formula & symmetry & system & theory & remark & result \\
\hline
O-site Cl dopant in amorphous InGaZnO (In/Ga/Zn = 1/3/6) & - & charge +1, as a chloride ion, with Cl bonded to Zn at 2.35 Å, Zn at 2.55 Å, Ga at 2.63 Å, In at 2.78 Å & r²SCAN & a learned potential made the glass & highest harmonic wavenumber of the defect with the host atoms frozen 246 cm-1; Bader charge on that Cl atom -0.67 e \\
4H-carborundum & - & hydrogen at an interstitial site neighboring carbon-site boron (H$_{i}$–B$_{C}$), 4H polytype, charge 0, Cs symmetry, local vibrational mode: the 2nd highest of 2, a bend or wag of H across its bond to B & RPBE at r²SCAN's lattice & - & harmonic wavenumber 1508 cm-1 \\
NiCl2(10-14) & - & reaction Ni(PMe3)* + PMe3(g) → Ni(PMe3)2* at a top Ni atom (originally bonded to 5 Cl), 1.44 nm² cell & r²SCAN+rVV10 & not checked against measurements; another spin state is close in energy & ΔE$_{uptake}$ of the ligand -0.36 eV \\
Si(110), with one H on each top Si atom, after adsorbing 4.8 HF per nm² & - & 1.25 nm² cell & r²SCAN+rVV10 & a rebuilt layer, which a real surface needn't reach; this method missed its lab check on level shifts & valence band maximum of the slab's upper half relative to vacuum -6.06 eV; lowest unoccupied state in the upper half of the slab, referenced to the vacuum level -4.13 eV \\
amorphous multicomponent oxide with In, Ga and Zn cations in a mole ratio of 1:4:1 & - & O atom (neighbours Ga at 1.83 Å (which has 3 O), Ga at 1.86 Å (4 O), Zn at 1.98 Å (4 O); 3.03 Å from the defect) at an O vacancy holding two H (charge +1; as H2; the missing O was bonded to 3 Ga; nearest metals Ga at 1.9 Å, Ga at 2.4 Å, Ga at 2.8 Å, Ga at 3.0 Å and Ga at 3.2 Å) & HSE06 on r²SCAN geometries & not checked against measurements; a learned potential made the glass; this form is never the stable one in HSE06 & one-third of the trace of the ¹⁷O hyperfine tensor -58.7 MHz; smallest-magnitude ¹⁷O A-tensor principal component -47.4 MHz; ¹⁷O hyperfine principal value (intermediate in magnitude) -48.3 MHz; ¹⁷O hyperfine coupling A$_{zz}$ (largest-magnitude principal value) -80.4 MHz \\
isolated neutral Ne–Lu atom pair & - & lowest state found, E(AB) − E(A) − E(B) & scalar-relativistic PBE0 & not checked against measurements & interaction energy at a separation of 2 Å 1.257 eV; interaction energy at a separation of 2.2 Å 0.711 eV; interaction energy at a separation of 2.4 Å 0.421 eV; interaction energy at a separation of 2.6 Å 0.255 eV; interaction energy at a separation of 2.8 Å 0.155 eV; interaction energy at a separation of 3 Å 0.091 eV \\
elemental rhodium & Fm$\bar{3}$m, No. 225 & (111)[11$\bar{2}$] shear at a constant hydrostatic pressure of 8 GPa, other stress components relaxed, stress and strain relative to the hydrostatic state & r²SCAN & not checked against measurements & ideal shear strength (ISS) taken as the first peak in true stress 13.6 GPa; engineering shear strain γ at the ideal shear strength 14 % \\
a-InGaZnO$_4$ obtained at a quenching rate of 270 K ps⁻¹ & - & O atom (bonded to 1 In and 2 Ga; 2.78 Å from the defect) at an O vacancy (charge +2; the missing O was bonded to 1 In, 1 Ga and 1 Zn; nearest metals Ga at 1.7 Å, Zn at 2.4 Å, In at 2.9 Å, Zn at 3.1 Å and In at 3.6 Å) & r²SCAN & such values missed their lab check; a learned potential made the glass; the structure isn't a minimum in HSE06 & ¹⁷O quadrupolar coupling constant C_Q 4.70 MHz; quadrupolar asymmetry parameter η$_Q$ 0.34 \\
clean a-HfO$_2$ & - & etch step *HfBr3 + HBr(g) → *HfBr3-Br + H (on 1 O) (HBr splitting its H-Br bond; once the site has reacted with 3 HBr), 1.19 nm^2 surface supercell & r²SCAN+rVV10 & not checked against measurements; one patch of a glass that a learned potential made & E$_{ads}$ before reaction (negative = bound) -0.32 eV \\
amorphous In-Ga oxide (In:Ga = 1:5) & - & O atom (neighbours Ga at 1.90 Å (which has 5 O), Ga at 1.91 Å (4 O), Ga at 1.92 Å (3 O); 3.11 Å from the defect) at an O vacancy (charge +1; the missing O was bonded to 3 Ga; nearest metals Ga at 1.7 Å, Ga at 2.7 Å, Ga at 2.7 Å, Ga at 3.2 Å and Ga at 3.3 Å) & r²SCAN & a learned potential made the glass; this form is never the stable one in HSE06 & s-orbital spin population in the atom's PAW sphere 0.006 electrons; p-projected spin density integrated over the atomic PAW sphere 0.041 electrons \\
reaction H$_2$O + Si(OH)(GeH$_3$)$_2$(SiH$_3$) → Si(OH)$_2$(GeH$_3$)$_2$ + SiH$_4$ in aqueous solution & - & 1 M in pure H2O, no dissociation, no explicit solvent waters & ωB97M-V/SMD//B3LYP-D4 & checked against only a few measurements & ΔG$_{rxn}$ at 25 °C -102.3 kJ mol⁻¹; E$_{el}$(products) − E$_{el}$(reactants) -85.3 kJ mol⁻¹ \\
Si–F bond breaking by HF-assisted water attack on the Si(OSiH$_3$)$_3$–F cluster model of fluorinated SiO$_2$ in aqueous media & - & associative attack at 1 molar etchant, with 3 more water molecules included explicitly & B3LYP-D4/C-PCM & this method missed its lab check & free energy rise between the two structures that determine the ωB97M-V barrier (25 °C) 84.5 kJ mol⁻¹ \\
the aqueous cleavage of the Si-N bond of Si(OH)2F-NHSiH3 (a cluster model of silicon nitride) by HF & - & 3 further explicit waters, etchant at 1 mol/L, associative path & ωB97M-V/C-PCM//B3LYP-D4 & this method missed its lab check & Gibbs free energy of the product complex relative to the separated reactants at 25 °C -39.4 kJ mol⁻¹ \\
anatase TiO2 & I41/amd & F on O's site next to Mg on Ti's site, charge -1 & r²SCAN & such values missed their lab check & mean initial-state O 1s binding energy shift of 2 atoms at 2.0 Å from the defect centre, relative to the pristine crystal -0.29 eV; mean initial-state O 1s binding energy shift of 2 atoms at 2.4 Å from the defect centre, relative to the pristine crystal -0.45 eV; defect-induced change in the 1s binding energy of one oxygen atom 3.1 Å from the center of the defect (initial-state model, relative to the perfect crystal) -0.47 eV; mean initial-state O 1s binding energy shift of 4 atoms at 3.2 Å from the defect centre, relative to the pristine crystal -0.05 eV; defect-induced change in the 1s binding energy of one oxygen atom 3.9 Å from the center of the defect (initial-state model, relative to the perfect crystal) -0.12 eV \\
a Si dangling bond (backed by two N and one O) near the interface of Si4O5N2 on Si(001) & - & 4.1 Å into the amorphous Si4O5N2 from interface 1, total charge 0, reaction: Si-H + HF → Si-F + H2 & r²SCAN + harmonic transition-state theory & one path at one site in one model; an end point may not be fully relaxed; more than one step, with one saddle converged; only H's modes are counted; no tunnelling; not checked against measurements & H/D KIE for the forward step at 125 °C 3.0; H/D KIE for the forward step at 400 °C 2.2 \\
Hf(NH$_2$)I$_4$(a) → Hf(NH)I$_4$(a) + H(a) on HfN(100)-Hf/N & - & - & optB88-vdW//rev-vdW-DF2 & the same calculation in rev-vdW-DF2 missed its lab check; the program warned about an electronic state & forward activation barrier from the adsorbed reactant 1.35 eV \\